Calculations on (CH3)(SiH3)NH on a Si–Ge dimer of Si(100) at +1% strain with CCSD(T) embedded in MP2 yield a binding energy of the intact adsorbate of 1.45 eV, an energy barrier for H migration of 0.744 eV, a BE of the dissociated adsorbate of 2.56 eV and an energy released by dissociation (−ΔE_diss) of 1.12 eV.